B1 F6 Sc1 [No. 82]
functional: r2SCAN
mass per unit volume: 3.07 g/cm³
energy above the lowest-energy combination of other phases: 44 meV per atom
cohesive energy: 5.52 eV per atom

Fe7 Na4 O12 [No. 5]
functional: r2SCAN+U
mass per unit volume: 4.52 g/cm³
energy above the lowest-energy combination of other phases: 38 meV per atom

wurtz-kesterite Li2ZnSnSe4
functional: r2SCAN+rVV10
mass per unit volume: 4.36 g/cm³
energy above the lowest-energy combination of other phases: -15 meV per atom
cohesive energy: 3.33 eV per atom
expt.: density 4.362 g/cm³ (monoclinic, calculated from X-ray cell)

F3 Mo7 Rb3 S14 [No. 2]
functional: r2SCAN+rVV10
mass per unit volume: 4.25 g/cm³
energy above the lowest-energy combination of other phases: 50 meV per atom
cohesive energy: 4.71 eV per atom

Co3 Cu2 Y1 [No. 191]
functional: r2SCAN
mass per unit volume: 7.72 g/cm³
energy above the lowest-energy combination of other phases: 43 meV per atom
cohesive energy: 4.44 eV per atom
total DOS at the Fermi energy: 0.44 per eV per atom

MnNiAs2 [P-3m1]
functional: r2SCAN
mass per unit volume: 7.10 g/cm³
energy above the lowest-energy combination of other phases: 24 meV per atom
cohesive energy: 3.75 eV per atom
total DOS at the Fermi energy: 0.49 per eV per atom

Li2Cu2HfS4 [R-3m]
functional: r2SCAN
mass per unit volume: 4.89 g/cm³
energy above the lowest-energy combination of other phases: 102 meV per atom
cohesive energy: 4.37 eV per atom
total DOS at the Fermi energy: 0.29 per eV per atom

Ca2TiO4 [Fddd]
functional: r2SCAN
mass per unit volume: 3.18 g/cm³
energy above the lowest-energy combination of other phases: 47 meV per atom
cohesive energy: 6.23 eV per atom

Cl8O7 [P1]
functional: r2SCAN+D4
mass per unit volume: 2.17 g/cm³
energy above the lowest-energy combination of other phases: 211 meV per atom

La2 O10 Sr7 [No. 166]
functional: r2SCAN
mass per unit volume: 5.33 g/cm³
energy above the lowest-energy combination of other phases: 26 meV per atom
cohesive energy: 5.71 eV per atom

alpha-Gd2S3
functional: PBE
mass per unit volume: 6.11 g/cm³
cohesive energy: 5.41 eV per atom
expt.: density 6.15 g/cm³ (orthorhombic)

O6 Sb1 Ti1 Tm1 [No. 149]
functional: r2SCAN
mass per unit volume: 6.58 g/cm³
energy above the lowest-energy combination of other phases: 30 meV per atom